Calculated properties

Ta (110)/YTaO4 (−111) interface by r2SCAN+rVV10 => interfacial distance 1.46 Å
W (110)/O-terminated PdCoO2 (0001) interface by r2SCAN+rVV10 => interfacial distance 1.62 Å